Calculated properties

* BeCdF₄ [Cmmm, #65]: HSE06@PBE calculated direct gap Eg,dir 6.620 eV
* B4N3P [R-3m], +4.5% shear strain between [1-100] and [11-20]: HSE06@PBE calculated direct gap Eg,dir 3.820 eV